Hg2Sb2Te5 in P-3m1, neutral F interstitial, 36-atom cell, from the pure elements / PBE+D3(BJ) / defect formation energy -1.63 eV